Q: What does DFT (r2SCAN) give for EuGd2O4Cl (I-4m2)?
A: The mean atomic volume is 18.4 A^3/atom.

Q: What does r2SCAN+rVV10 give for O7Sn2Te (P21212, no. 18)?
A: The mean atomic volume is 11.6 A^3/atom.